First-principles data

| crystal | case | functional | remark | energy change on moving the substituent from the eighth atomic layer to the outermost layer (negative if favourable) [eV] |
|---|---|---|---|---|
| H/diamond(111) | neutral As atom on C's site, surface cell area 0.88 nm² | HSE06-D3(BJ)//r2SCAN+rVV10 | r2SCAN+rVV10 missed its lab check; a carrier lies partly on the slab's underside; includes a rearrangement of the surface; its electronic state is in doubt; other bonds change too | -3.57 |